Calculated properties

## ScRhGa2 (space group Cmcm, No. 63)
DFT-r2SCAN results
states at the Fermi level per eV per atom of its element (Sc 3d): 0.85
states at the Fermi level per eV per atom of its element (Rh 4d): 0.49
states at the Fermi level per eV per atom of its element (Ga 4s): 0.038
states at the Fermi level per eV per atom of its element (Ga 4p): 0.38

## IrCu2Zn2 (space group C2/c)
DFT-r2SCAN results
states at the Fermi level per eV per atom of its element (Ir 5d): 0.59
states at the Fermi level per eV per atom of its element (Cu 3d): 0.14
states at the Fermi level per eV per atom of its element (Zn 3d): 0.011

## Mg2Ag5Sn2 (space group Amm2, No. 38)
DFT-r2SCAN results
states at the Fermi level per eV per atom of its element (Ag 4d): 0.040
states at the Fermi level per eV per atom of its element (Sn 5s): 0.11
states at the Fermi level per eV per atom of its element (Sn 5p): 0.40

## La2AgZn3 (space group Fmmm)
DFT-r2SCAN results
states at the Fermi level per eV per atom of its element (La 5d): 1.28
states at the Fermi level per eV per atom of its element (La 4f): 0.14
states at the Fermi level per eV per atom of its element (Ag 4d): 0.047
states at the Fermi level per eV per atom of its element (Zn 3d): 0.011

## Sr2Rh4Ge3Sb (space group P-4m2, No. 115)
DFT-r2SCAN results
states at the Fermi level per eV per atom of its element (Sr 4d): 0.40
states at the Fermi level per eV per atom of its element (Rh 4d): 0.50
states at the Fermi level per eV per atom of its element (Ge 4s): 0.046
states at the Fermi level per eV per atom of its element (Ge 4p): 0.37
states at the Fermi level per eV per atom of its element (Sb 5s): 0.033
states at the Fermi level per eV per atom of its element (Sb 5p): 0.46

## Ta11Al4 (space group P2/m)
DFT-r2SCAN results
states at the Fermi level per eV per atom of its element (Ta 5d): 0.74
states at the Fermi level per eV per atom of its element (Al 3p): 0.12

## La8Co2Ni (space group Cm, No. 8)
DFT-r2SCAN results
states at the Fermi level per eV per atom of its element (La 5d): 0.95
states at the Fermi level per eV per atom of its element (La 4f): 0.093
states at the Fermi level per eV per atom of its element (Co 3d): 0.53
states at the Fermi level per eV per atom of its element (Ni 3d): 0.29

## Ba2AgAu (space group Pmc21)
DFT-r2SCAN results
states at the Fermi level per eV per atom of its element (Ba 5d): 0.83
states at the Fermi level per eV per atom of its element (Ag 4d): 0.023
states at the Fermi level per eV per atom of its element (Au 5d): 0.035

## Sr3Ga8 (space group Immm)
DFT-r2SCAN results
states at the Fermi level per eV per atom of its element (Sr 4d): 0.32
states at the Fermi level per eV per atom of its element (Ga 4s): 0.026
states at the Fermi level per eV per atom of its element (Ga 4p): 0.26

## V2FeRh3 (space group Cmmm, No. 65)
DFT-r2SCAN results
states at the Fermi level per eV per atom of its element (V 3d): 0.76
states at the Fermi level per eV per atom of its element (Fe 3d): 0.59
states at the Fermi level per eV per atom of its element (Rh 4d): 0.33

## YCuSn (space group Pnma, No. 62)
DFT-r2SCAN results
states at the Fermi level per eV per atom of its element (Y 4d): 0.60
states at the Fermi level per eV per atom of its element (Cu 3d): 0.067
states at the Fermi level per eV per atom of its element (Sn 5s): 0.007
states at the Fermi level per eV per atom of its element (Sn 5p): 0.14

## Ca2YPtO6 (space group P2_1/c, No. 14)
DFT-r2SCAN results
states at the Fermi level per eV per atom of its element (Ca 3d): 0.059
states at the Fermi level per eV per atom of its element (Y 4d): 0.037
states at the Fermi level per eV per atom of its element (Pt 5d): 1.64
states at the Fermi level per eV per atom of its element (O 2p): 0.41

## PdCr2Se4 (space group Fd-3m, No. 227)
DFT-r2SCAN results
states at the Fermi level per eV per atom of its element (Pd 4d): 0.88
states at the Fermi level per eV per atom of its element (Cr 3d): 0.31
states at the Fermi level per eV per atom of its element (Se 4p): 0.37

## Hf2Nb2Al3 (space group P6/mmm, No. 191)
DFT-r2SCAN results
states at the Fermi level per eV per atom of its element (Hf 5d): 0.60
states at the Fermi level per eV per atom of its element (Nb 4d): 0.62
states at the Fermi level per eV per atom of its element (Al 3p): 0.11

## CaAg4Al8Si (space group P4mm, No. 99)
DFT-r2SCAN results
states at the Fermi level per eV per atom of its element (Ca 3d): 0.30
states at the Fermi level per eV per atom of its element (Ag 4d): 0.038
states at the Fermi level per eV per atom of its element (Al 3p): 0.28
states at the Fermi level per eV per atom of its element (Si 3p): 0.26

## LaPtSb (space group P63/mmc)
r2SCAN+rVV10 results
states at the Fermi level per eV per atom of its element (La 5d): 0.40
states at the Fermi level per eV per atom of its element (La 4f): 0.034
states at the Fermi level per eV per atom of its element (Pt 5d): 0.049
states at the Fermi level per eV per atom of its element (Sb 5s): 0.006
states at the Fermi level per eV per atom of its element (Sb 5p): 0.088

## Sr2Pd2Ag3 (space group C2/m, No. 12)
DFT-r2SCAN results
states at the Fermi level per eV per atom of its element (Sr 4d): 0.42
states at the Fermi level per eV per atom of its element (Pd 4d): 0.18
states at the Fermi level per eV per atom of its element (Ag 4d): 0.037

## MgAu7Ga2Bi2 (space group C2/m)
DFT-r2SCAN results
states at the Fermi level per eV per atom of its element (Au 5d): 0.098
states at the Fermi level per eV per atom of its element (Ga 4s): 0.11
states at the Fermi level per eV per atom of its element (Ga 4p): 0.50
states at the Fermi level per eV per atom of its element (Bi 6s): 0.020
states at the Fermi level per eV per atom of its element (Bi 6p): 0.68

## Sr4Pt2Bi5 (space group P2/m)
r2SCAN+rVV10 results
states at the Fermi level per eV per atom of its element (Sr 4d): 0.22
states at the Fermi level per eV per atom of its element (Pt 5d): 0.31
states at the Fermi level per eV per atom of its element (Bi 6s): 0.028
states at the Fermi level per eV per atom of its element (Bi 6p): 0.47

## Ho4IrIn (space group F-43m, No. 216)
DFT-r2SCAN results
states at the Fermi level per eV per atom of its element (Ho 5d): 0.64
states at the Fermi level per eV per atom of its element (Ir 5d): 0.18
states at the Fermi level per eV per atom of its element (In 5s): 0.008
states at the Fermi level per eV per atom of its element (In 5p): 0.31

## TaV3C (space group Pnma, No. 62)
DFT-r2SCAN results
states at the Fermi level per eV per atom of its element (Ta 5d): 0.42
states at the Fermi level per eV per atom of its element (V 3d): 0.67
states at the Fermi level per eV per atom of its element (C 2p): 0.042

## Mo6GeSi (space group Pm-3)
DFT-r2SCAN results
states at the Fermi level per eV per atom of its element (Mo 4d): 0.53
states at the Fermi level per eV per atom of its element (Ge 4s): 0.009
states at the Fermi level per eV per atom of its element (Ge 4p): 0.11
states at the Fermi level per eV per atom of its element (Si 3p): 0.10

## Y2Pd2Bi (space group P4/mbm)
DFT-r2SCAN results
states at the Fermi level per eV per atom of its element (Y 4d): 0.80
states at the Fermi level per eV per atom of its element (Pd 4d): 0.15
states at the Fermi level per eV per atom of its element (Bi 6s): 0.043
states at the Fermi level per eV per atom of its element (Bi 6p): 0.48

## Sc5MgZn3 (space group P6_3/mcm, No. 193)
DFT-r2SCAN results
states at the Fermi level per eV per atom of its element (Sc 3d): 1.32
states at the Fermi level per eV per atom of its element (Zn 3d): 0.017